First-principles data

r2SCAN molecular dynamics predicts that the recoil ejection of H from the surface of Si(110) with one chemisorbed hydrogen atom on every atop site (kick 25° from the outward normal at a random open azimuth to the H atom, which has 1 H-Si bond to the surface and is outermost, 1.25 nm² cell at 0 K, one trajectory after a recoil of 3.763 eV) has a force on H at 2.47 fs (positive back toward the surface) of 2.68 eV/Å, a force on H at 5.16 fs (positive back toward the surface) of 2.31 eV/Å, a force on H at 10.52 fs (positive back toward the surface) of 0.71 eV/Å, a force on H at 21.75 fs (positive back toward the surface) of 0.16 eV/Å and a force on H at 46.34 fs (positive back toward the surface) of 0.03 eV/Å.